First-principles data

In3GaAl4As8 (Pm), neutral As-site vacancy (VAs) (site 8 of 8), 32-atom supercell, referenced to the pure elements by optB88-vdW (remark: doubtful: it includes the strain energy of another functional's geometry) → defect formation energy 2.44 eV
MgY4Te5 (I4/m), neutral Y interstitial (Y_i), 30-atom supercell, referenced to the pure elements by MACE-MPA-0 (machine-learned potential) → defect formation energy 1.80 eV